First-principles data

Q: What does TASK on r²SCAN+rVV10 geometries give for Os-doped 2H-WS2 (P63/mmc) with 4.17% of W sites substituted (7.7×10²⁰ cm⁻³) (bulk layered, fixed cell of the undoped crystal (r2SCAN+rVV10), periodic neutral dopants, C2v site, SOC excluded) (remark: not checked against measurements)?
A: The average energy above the valence band maximum of the Os d level in the conduction band is 1.62 eV, the E_min − E_VBM for the Os d level in the conduction band is 1.32 eV, the maximum energy of the Os d band within the conduction band (VBM = 0) is 1.78 eV, the filling fraction of the Os d band within the conduction band is 0.0 % and the proportion of the osmium d level in the conduction band residing on osmium is 35 %.

Task: estimate the HSE result for the Ga–vacancy complex (Ga_Zn–V_O) in wurtzite zinc oxide (space group P6_3mc, No. 186) (total magnetization (μB): 0 for q = +3, 1 for q = +2, metastable minimum for q = +2) (remark: one charge is never the lowest (negative U); the pair isn't bound at some charges; such energies were too low in their lab check).
Answer: optical ionization energy (vertical) for electron detrapping from charge +2 1.97 eV and vertical PL energy, valence band hole captured by the defect at q = +2 0.58 eV

Task: estimate the (RPA+rSE)@PBEsol//r²SCAN+rVV10 result for the reaction H(surface) + HBr(g) → Br(surface) + H2(g) on Br-substituted H/4H-SiC(0001) (one H atop each outermost Si, 1.0 H per nm² replaced) (0.98 nm² supercell) (remark: r2SCAN+rVV10 missed its lab check on metals; on the hexagonally stacked one of this polytype's two terraces).
Answer: mean ΔE_rxn from zero up to this coverage -1.00 eV

Q: What does r²SCAN+rVV10 give for a shorted thin-film capacitor of wurtzite-structured Ga0.67Sc0.33N(0001) with Si-terminated NiSi2(111) as top and bottom electrodes (8 cation monolayers, zigzag cation ordering, C1 (fluorite) NiSi2 electrodes strained to the film's in-plane lattice, abrupt single-domain) (remark: the same calculation in HSE06 missed its lab check)?
A: The Schottky barrier for electrons ΦBn (P away from the contact) is 1.81 eV, the electron Schottky barrier height with polarization pointing toward the interface is 1.77 eV, the hole Schottky barrier height with polarization pointing away from the interface is 1.67 eV and the hole SBH at the interface on the head side of the polarization vector is 1.71 eV.

Task: estimate the r²SCAN result for interstitial Y in amorphous HfO2 (charge +3, Fermi level at the gap centre, ⟨lowest-energy site⟩ averaged over the simulation cells) (remark: not checked against measurements; a learned potential made the glass; the glass settled further in some cells).
Answer: solution energy with bulk yttrium as the reference state -5.02 eV and E_sol (ref. free Y atom) -9.13 eV

Q: What does G0W0@ωB97X-D3(BJ)//ωB97X-D3(BJ) give for gaseous BCl(NMe2) (name: chloro(dimethylamido)boron) (remark: not checked against measurements)?
A: The negative of the energy of occupied level 7 relative to vacuum, counted from the highest, degenerate levels grouped is 14.6 eV, the negative of the energy of occupied level 8 relative to vacuum, counted from the highest, degenerate levels grouped is 14.9 eV, the negative of the energy of occupied level 9 relative to vacuum, counted from the highest, degenerate levels grouped is 15.3 eV, the negative of the energy of occupied level 10 relative to vacuum, counted from the highest, degenerate levels grouped is 16.1 eV, the negative of the energy of occupied level 11 relative to vacuum, counted from the highest, degenerate levels grouped is 16.3 eV and the negative of the energy of occupied level 12 relative to vacuum, counted from the highest, degenerate levels grouped is 17.6 eV.

Q: What does HISS give for a Si vacancy with added H near the interface of nitrided SiO2 on 4H-SiC(11-20) (2.2 Å into the 4H-SiC from interface 1) (remark: one site in one model; the defect moves or rebonds away from this site; includes a wider rearrangement of the stack; the passivant doesn't stay bonded at the defect; its depth differs with its charge; not checked against measurements)?
A: The binding energy Eb referenced to an isolated H atom, positive for a bound state, with the defect charge unchanged at +1 is 2.43 eV.

Q: What does r²SCAN give for the F–In complex (F_N–In_Ga) in wurtzite gallium nitride (ground-state configuration in each charge state) (remark: not checked against measurements)?
A: The minimum principal component of the elastic dipole tensor, charge state +2, Fermi level at the valence band maximum (positive for expansion) is 12.1 eV, the P2 (principal elastic dipole components ordered P1 ≤ P2 ≤ P3, positive = expansive), q = +2, EF = E_VBM is 17.7 eV and the largest principal elastic dipole component, q = +2, Fermi level referenced to and set at the VBM (positive sign for lattice dilation) is 19.8 eV.

Task: estimate the HSE06 ΔSCF on r²SCAN+rVV10 geometries result for a surface Hf atom (bonded to 3 O and 3 F, and to O of the adsorbate; 2.7 Å below the adsorbate-free surface's top heavy atom) beside intact adsorbed acetic acid on amorphous HfO2 with 6.7 F per nm² (coverage 0.84 per nm²) (remark: its lab check passed, but had no case like this; one small patch, and a learned potential made the glass; the surface is metastable, as it has a lower form; its calibration, in a metal, may not carry over; at best metastable, as a reacted form is lower; a bond of the surface opens; less sure for a transition metal in a compound).
Answer: binding energy Eb of the hafnium 4f7/2 level with respect to the vacuum level of the surface without adsorbates (calibrated to one measured line) 22.60 eV

Task: estimate the r²SCAN+rVV10 result for the band of the bend of SiH bonded to three Si (10 modes per cell) at the reacting site before the step Si-H* + Hf(MeCp)2Me(OMe) → Si-Hf(MeCp)2(OMe)* + CH4 on H-terminated Si(100)-(2×1) (one H per dimer atom) (1.2 nm² surface cell).
Answer: harmonic freq. (intensity-weighted avg.) 618 cm-1 and harmonic frequency ω of the deuterated analog (D for H) 456 cm-1

Task: estimate the r²SCAN+rVV10 result for a 6-atom Fe cluster on Cu(100) (remark: this method missed its lab check; reactions weren't searched for, so a lower one may exist).
Answer: energy of a surface-bond-breaking form relative to the ground-state intact form -0.20 eV

Task: estimate the r²SCAN+rVV10 result for a T-phase (P42/nmc) HfO2 (101) film with 6 layers of metal ions and vacuum on both sides (indexed on a 3.6 × 3.6 × 5.2 Å cell, with 2 H2O taken up on each face, doped with 2 Al for Hf and 1 O vacancy per 45 Å² cell, dopants in the outermost cation layer at the face with the lower vacuum level before doping) (remark: not checked against measurements; includes the doped film's leaving its phase).
Answer: mean effective coordination number (ECoN) of Al 5.35, average bond length around aluminum 1.888 angstrom, average Bader charge of Al 2.51 e, closest Al···Al contact distance 3.57 angstrom, d_min(Al–V_O) 2.55 angstrom and average change in host bond vectors far from the dopant sites 0.22 angstrom

Q: What does r²SCAN give for a freestanding 0.64 nm thick membrane with (110) surface orientation, made of cubic OsAl (space group Pm-3m, No. 221) (3 atomic layers thick, [1-10] transport direction, T = 300 K) (remark: not checked against measurements)?
A: The width-normalized ballistic conductance at ΔEF = -0.2 eV is 7.85 G₀/nm, the width-normalized ballistic conductance at ΔEF = -0.1 eV is 7.59 G₀/nm, the width-normalized ballistic conductance at ΔEF = +0.1 eV is 8.83 G₀/nm and the width-normalized ballistic conductance at ΔEF = +0.2 eV is 7.84 G₀/nm.

Q: What does HSE give for interstitial O near the interface of amorphous HfO2 on amorphous InGa3Zn2O8 (0.4 Å into the amorphous InGa3Zn2O8 from interface 2, bonded to 1 Ga + 1 Hf + 1 O at charge 0, bonded to 1 Ga + 2 Hf + 1 Zn at charge -2) (remark: one site in one model)?
A: The integrated spin density in charge state -2 is 0.00 μ_B, the shortest interatomic distance from the O atom to a bonded neighbour, Ga, charge state -2 is 1.898 angstrom and the IAO charge on the oxygen atom (q = -2) is -0.86 e.

Q: What does rev-vdW-DF2 on r²SCAN+rVV10 geometries give for one N2 molecule in MgSiO3 in the amorphous state (lowest-energy site in one cell, centered 2.5 Å from the nearest atom of the pristine glass, shortest contact N–Mg 2.44 Å) (remark: not checked against measurements; a learned potential made the glass; bonds of the glass change)?
A: The binding energy of the dissolved species in the host (free gas as zero, negative if bound) is 0.15 eV.

Q: What does harmonic transition-state theory on RPBE//rev-vdW-DF2 give for the reaction Al(CH3)2Cl* → Al(CH3)Cl* + CH3* on Al-terminated RuAl(100) precovered with 2.5 acac per nm² (1.61 nm² cell, acac: acetylacetonate) (remark: the saddle has no imaginary mode on a rigid slab; any barrier to entering the layer is left out; may be too fast, as any rise to the separated fragments isn't counted)?
A: The log10(reaction probability per collision from the gas) at 300 °C, site blocking by the layer ignored is -16.7.

Task: estimate the HSE06 on r²SCAN geometries result for an O atom (bonded to 2 Ga and 1 Zn at 1.83 to 1.91 Å) in Ga-Zn-O in the amorphous phase (Ga:Zn at. ratio 1:1) (quenched sample no. 8, free of defects) (remark: such values missed their lab check; a learned potential made the glass).
Answer: ¹⁷O quadrupole coupling constant (C_Q) 4.58 MHz

Q: What does HISS give for O vacancy close to the Ge(001)/GeO2 interface (4.8 Å from interface 1 in a-GeO2, coordinated by 2 Ge) (remark: one site in one model; one charge is only metastable; not converged with the cell's size; the same calculation in HSE06 missed its lab check)?
A: The ε(+2/+1) − E_VBM, Ge is -1.20 eV.

Q: What does r²SCAN give for a Zn atom (bonded to 4 O; 3.90 Å from the defect) at an O vacancy (charge +2; the missing O was bonded to 4 Zn; nearest metals Zn at 2.1 Å, Zn at 2.6 Å, Zn at 2.8 Å, Zn at 2.9 Å and Ga at 3.5 Å) in non-crystalline In–Ga–Zn oxide with [In]:[Ga]:[Zn] = 1:3:6 (remark: such values missed their lab check; a learned potential made the glass)?
A: The ⁶⁷Zn NMR quadrupolar coupling parameter C_Q is 27.1 MHz and the EFG tensor asymmetry is 0.35.

Task: estimate the PBEsol ΔSCF on r²SCAN+rVV10 geometries result for a C atom (in CH3; bonded to 3 H, and to Si of the surface) of reacted SiHMe3 (split into C2H7Si (on N and Si) and CH3 (on Si)) on adsorbate-free β-Si3N4(0001) (θ = 0.67 nm⁻²) (remark: its lab check passed, but had no case like this; the surface is metastable, as it has a lower form; other products may be lower).
Answer: binding energy Eb of the carbon 1s level with respect to the vacuum level of the surface without adsorbates (calibrated to one measured line) 289.32 eV

Q: What does r²SCAN give for titanium interstitial at the Lomer edge dislocation in cubic germanium (space group Fd-3m, No. 227) (Burgers vector 1/2⟨110⟩, line along ⟨110⟩, glide plane (001), core structure: 5/7 ring, one defect per 16.1 Å of line) (remark: this method missed its lab check in Si; may be much too strong, as the cell's other dislocations add to the shear; the crystal between the cell's cores is strongly sheared)?
A: The binding energy to the dislocation in charge state +1 (positive = attractive) is 0.67 eV.

Q: What does r²SCAN+rVV10 give for the band of the C-C stretch of CH bonded to two C and Hf (mixed with the rock of CH3 bonded to N; the lower in wavenumber of 2 such; one mode per cell) at the reacting site before the step O-Hf(C5H5)(NMe2)2* → O-HfH(C5H5)(NMe2)* + MeN=CH2 (earlier: HfCp(NMe2)3 binds at O-H and loses NMe2 as HNMe2) on α-cristobalite SiO2(101) with 4.9 single silanols per nm² (1.6 nm² cell) (remark: not checked against measurements)?
A: The IR band intensity per simulation cell (electric field along the surface normal) is 2.0 km/mol.

Q: What does r²SCAN+rVV10 on rescaled rev-vdW-DF2 geometries give for atomic B on the Mo(100) surface (1.3 B atoms/nm², most stable site) (remark: the same calculation in rev-vdW-DF2 missed its lab check on pure metals)?
A: The binding energy of B to the surface with respect to gaseous BH3 minus 3/2 H2 (negative when exothermic) is -2.31 eV.

Q: What does r²SCAN+rVV10 give for zinc blende Al0.67Sc0.33N with C on 4.17% of the anion sites and O on 4.17% of the anion sites (fully relaxed Al32Sc16C2N44O2 supercell, one special quasi-random structure)?
A: The average Bader charge of Al is 2.48 e, the average Bader charge of Sc is 1.88 e, the average Bader charge of N is -2.27 e, the average Bader charge of C is -3.02 e and the average Bader charge of O is -1.53 e.